{"formula": "polar orthorhombic (Pca21) ZrO2 with Ca on 6.25% of the cation sites and compensating vacancies on 3.12% of the O sites", "case": "polar-phase (001) in-plane lattice, ε∥ = +2%, this phase in its lowest-energy epitaxial orientation, single quasirandom Zr30Ca2O62 supercell", "xc": "r2SCAN+rVV10", "remark": "not checked against measurements", "shortest edge of the pseudocubic cell [Å]": 5.032, "middle edge of the pseudocubic cell [Å]": 5.193, "longest edge of the pseudocubic cell [Å]": 5.325}
{"formula": "ZrO2 (Pca2₁) doped with Sn at 6.25% of the cation sublattice", "case": "polar-phase (001) in-plane lattice, ε∥ = +2%, this phase in its lowest-energy epitaxial orientation, single quasirandom Zr30Sn2O64 supercell", "xc": "DFT (PBEsol)", "remark": "not checked against measurements", "shortest edge of the pseudocubic cell [Å]": 4.993, "middle edge of the pseudocubic cell [Å]": 5.149, "longest edge of the pseudocubic cell [Å]": 5.368}
{"formula": "yttrium-doped HfO2, antipolar orthorhombic phase (Pbca), 6.25% of cation sites doped, 1.56% of oxygen sites vacant as compensation", "case": "polar-phase (001) in-plane lattice, ε∥ = +1%, this phase in its lowest-energy epitaxial orientation, single quasirandom Hf30Y2O63 supercell", "xc": "DFT-LDA", "remark": "not checked against measurements", "shortest edge of the pseudocubic cell [Å]": 4.946, "middle edge of the pseudocubic cell [Å]": 5.042, "longest edge of the pseudocubic cell [Å]": 5.246}
{"formula": "tetragonal (P42/nmc) phase of Hf0.25Zr0.75O2 doped with Ca on 6.25% of cation sites, with 3.12% of the O sites vacant for charge compensation", "case": "cell and ions relaxed to zero stress, single Zr23Hf7Ca2O62 SQS cell", "xc": "DFT (PBEsol)", "remark": "not checked against measurements; the tetragonal cell is distorted, and is tetragonal only on average", "shortest edge of the pseudocubic cell [Å]": 5.100, "middle edge of the pseudocubic cell [Å]": 5.104, "longest edge of the pseudocubic cell [Å]": 5.146}
{"formula": "monoclinic (P21/c) HfO2 with S on 1.56% of the anion sites", "case": "unstrained Hf32O63S supercell", "xc": "HSE06 hybrid DFT", "remark": "not checked against measurements", "shortest edge of the pseudocubic cell [Å]": 5.133, "middle edge of the pseudocubic cell [Å]": 5.213, "longest edge of the pseudocubic cell [Å]": 5.274}
{"formula": "polar orthorhombic (Pca21) ZrO2 with Sc on 12.5% of the cation sites and compensating vacancies on 3.12% of the O sites", "case": "polar-phase (001) in-plane lattice, ε∥ = +2%, this phase in its lowest-energy epitaxial orientation, single quasirandom Zr28Sc4O62 supercell", "xc": "DFT (PBEsol)", "remark": "not checked against measurements", "shortest edge of the pseudocubic cell [Å]": 4.995, "middle edge of the pseudocubic cell [Å]": 5.154, "longest edge of the pseudocubic cell [Å]": 5.323}
{"formula": "polar orthorhombic (Pca21) Hf0.5Zr0.5O2 with Ca on 6.25% of the cation sites and compensating vacancies on 3.12% of the O sites", "case": "polar-phase (001) in-plane lattice, ε∥ = +2%, this phase in its lowest-energy epitaxial orientation, single quasirandom Hf15Zr15Ca2O62 supercell", "xc": "DFT (PBEsol)", "remark": "not checked against measurements", "shortest edge of the pseudocubic cell [Å]": 4.986, "middle edge of the pseudocubic cell [Å]": 5.140, "longest edge of the pseudocubic cell [Å]": 5.354}
{"formula": "tetragonal (P42/nmc) Hf0.25Zr0.75O2 with Ga on 6.25% of the cation sites and compensating vacancies on 1.56% of the O sites", "case": "stress-free, one quasi-random Zr23Hf7Ga2O63 cell", "xc": "DFT (PBEsol)", "remark": "not checked against measurements", "shortest edge of the pseudocubic cell [Å]": 5.053, "middle edge of the pseudocubic cell [Å]": 5.055, "longest edge of the pseudocubic cell [Å]": 5.167}
{"formula": "polar orthorhombic (Pca21) ZrO2 with Sr on 6.25% of the cation sites and compensating vacancies on 3.12% of the O sites", "case": "polar-phase (111) in-plane lattice, ε∥ = 0%, this phase in its lowest-energy epitaxial orientation, single quasirandom Zr30Sr2O62 supercell", "xc": "DFT (PBEsol)", "remark": "not checked against measurements", "shortest edge of the pseudocubic cell [Å]": 5.057, "middle edge of the pseudocubic cell [Å]": 5.123, "longest edge of the pseudocubic cell [Å]": 5.277}
{"formula": "tetragonal (P42/nmc) Hf0.5Zr0.5O2 with Sc on 3.12% of the cation sites and F on 1.56% of the anion sites", "case": "stress-free, one quasi-random Zr16Hf15ScO63F cell", "xc": "r2SCAN meta-GGA", "remark": "not checked against measurements", "shortest edge of the pseudocubic cell [Å]": 5.077, "middle edge of the pseudocubic cell [Å]": 5.077, "longest edge of the pseudocubic cell [Å]": 5.214}
{"formula": "aluminum-doped ZrO2, antipolar orthorhombic phase (Pbca), 12.5% of cation sites doped, 3.12% of oxygen sites vacant as compensation", "case": "polar-phase (001) in-plane lattice, ε∥ = +2%, this phase in its lowest-energy epitaxial orientation, single quasirandom Zr28Al4O62 supercell", "xc": "r2SCAN+rVV10", "remark": "not checked against measurements", "shortest edge of the pseudocubic cell [Å]": 4.929, "middle edge of the pseudocubic cell [Å]": 5.127, "longest edge of the pseudocubic cell [Å]": 5.348}
{"formula": "aluminum and hydrogen co-doped monoclinic HfO2 (P21/c) with cation-site and anion-site dopant fractions of 6.25% and 3.12% respectively", "case": "cell and ions relaxed to zero stress, single Hf30Al2O62H2 SQS cell", "xc": "DFT-LDA", "remark": "not checked against measurements", "shortest edge of the pseudocubic cell [Å]": 5.051, "middle edge of the pseudocubic cell [Å]": 5.104, "longest edge of the pseudocubic cell [Å]": 5.203}
{"formula": "Hf0.5Zr0.5O2 in the orthorhombic Pbcn structure with 6.25% Y and 3.12% W substitution on the cation sublattice", "case": "cell and ions relaxed to zero stress, single Zr15Hf14Y2WO64 SQS cell", "xc": "DFT (PBEsol)", "remark": "not checked against measurements", "shortest edge of the pseudocubic cell [Å]": 4.962, "middle edge of the pseudocubic cell [Å]": 5.209, "longest edge of the pseudocubic cell [Å]": 5.704}
{"formula": "non-polar Pbcn phase of HfO2", "case": "coherent with the (101) plane of the polar phase at +3% biaxial strain, in its own most stable orientation", "xc": "DFT-LDA", "remark": "not checked against measurements", "shortest edge of the pseudocubic cell [Å]": 4.893, "middle edge of the pseudocubic cell [Å]": 5.127, "longest edge of the pseudocubic cell [Å]": 5.617}
{"formula": "Hf0.5Zr0.5O2 in the orthorhombic Pbcn structure with 3.12% Mg and 6.25% Ta substitution on the cation sublattice", "case": "cell and ions relaxed to zero stress, single Zr15Hf14Ta2MgO64 SQS cell", "xc": "r2SCAN+rVV10", "remark": "not checked against measurements", "shortest edge of the pseudocubic cell [Å]": 4.935, "middle edge of the pseudocubic cell [Å]": 5.189, "longest edge of the pseudocubic cell [Å]": 5.675}
{"formula": "tetragonal (P42/nmc) phase of HfO2 doped with Tb on 18.8% of cation sites, with 4.69% of the O sites vacant for charge compensation", "case": "cell and ions relaxed to zero stress, single Hf26Tb6O61 SQS cell", "xc": "DFT (PBEsol)", "remark": "not checked against measurements; the tetragonal cell is distorted, and is tetragonal only on average; nearer to cubic than to tetragonal", "shortest edge of the pseudocubic cell [Å]": 5.122, "middle edge of the pseudocubic cell [Å]": 5.123, "longest edge of the pseudocubic cell [Å]": 5.125}
{"formula": "HfO2 in the orthorhombic Pbcn structure with 12.5% Sc and 6.25% W substitution on the cation sublattice", "case": "cell and ions relaxed to zero stress, single Hf26Sc4W2O64 SQS cell", "xc": "r2SCAN+rVV10", "remark": "not checked against measurements", "shortest edge of the pseudocubic cell [Å]": 4.878, "middle edge of the pseudocubic cell [Å]": 5.194, "longest edge of the pseudocubic cell [Å]": 5.714}
{"formula": "polar orthorhombic (Pca21) HfO2 with Y on 12.5% of the cation sites and compensating vacancies on 3.12% of the O sites", "case": "polar-phase (001) in-plane lattice, ε∥ = -2%, this phase in its lowest-energy epitaxial orientation, single quasirandom Hf28Y4O62 supercell", "xc": "DFT (PBEsol)", "remark": "not checked against measurements", "shortest edge of the pseudocubic cell [Å]": 4.954, "middle edge of the pseudocubic cell [Å]": 5.134, "longest edge of the pseudocubic cell [Å]": 5.277}
{"formula": "HfO2 in the antipolar Pbca structure with a cation-site Ce doping level of 12.5%", "case": "polar-phase (001) in-plane lattice, ε∥ = +2%, this phase in its lowest-energy epitaxial orientation, single quasirandom Hf28Ce4O64 supercell", "xc": "DFT-LDA", "remark": "not checked against measurements", "shortest edge of the pseudocubic cell [Å]": 4.930, "middle edge of the pseudocubic cell [Å]": 5.133, "longest edge of the pseudocubic cell [Å]": 5.322}
{"formula": "La-doped m-HfO2 (P21/c, 12.5% cation substitution, charge-compensating vacancies at 3.12% of O sites, dopants sequentially filling neighboring cation planes normal to the polar-phase b axis)", "case": "unstrained Hf28La4O62 supercell", "xc": "r2SCAN meta-GGA", "remark": "not checked against measurements", "shortest edge of the pseudocubic cell [Å]": 5.197, "middle edge of the pseudocubic cell [Å]": 5.209, "longest edge of the pseudocubic cell [Å]": 5.342}
{"formula": "Pbcn-phase HfO2 with La substituting 6.25% of the cations, compensated by O vacancies at 1.56% of O sites", "case": "polar-phase (111) in-plane lattice, ε∥ = +1%, this phase in its lowest-energy epitaxial orientation, single quasirandom Hf30La2O63 supercell", "xc": "r2SCAN meta-GGA", "remark": "not checked against measurements", "shortest edge of the pseudocubic cell [Å]": 5.035, "middle edge of the pseudocubic cell [Å]": 5.233, "longest edge of the pseudocubic cell [Å]": 5.515}
{"formula": "HfO2 in the orthorhombic Pbcn structure with 6.25% Y and 3.12% W substitution on the cation sublattice", "case": "cell and ions relaxed to zero stress, single Hf29Y2WO64 SQS cell", "xc": "r2SCAN meta-GGA", "remark": "not checked against measurements", "shortest edge of the pseudocubic cell [Å]": 4.923, "middle edge of the pseudocubic cell [Å]": 5.234, "longest edge of the pseudocubic cell [Å]": 5.753}
{"formula": "HfO2 in the orthorhombic Pbcn structure with 6.25% Mg and 6.25% Mo substitution on the cation sublattice", "case": "cell and ions relaxed to zero stress, single Hf28Mg2Mo2O64 SQS cell", "xc": "DFT-LDA", "remark": "not checked against measurements", "shortest edge of the pseudocubic cell [Å]": 4.856, "middle edge of the pseudocubic cell [Å]": 5.129, "longest edge of the pseudocubic cell [Å]": 5.633}
{"formula": "Pbcn-phase Hf0.75Zr0.25O2 with Al substituting 6.25% of the cations, compensated by O vacancies at 1.56% of O sites", "case": "cell and ions relaxed to zero stress, single Hf23Zr7Al2O63 SQS cell", "xc": "r2SCAN+rVV10", "remark": "not checked against measurements", "shortest edge of the pseudocubic cell [Å]": 4.924, "middle edge of the pseudocubic cell [Å]": 5.161, "longest edge of the pseudocubic cell [Å]": 5.623}